DFT results

GGA-PBEsol gives Y₃Sc₂GaN₆ (P3m1) a unit-cell parameter a of 3.291 angstrom and a unit-cell edge length c of 15.86 angstrom.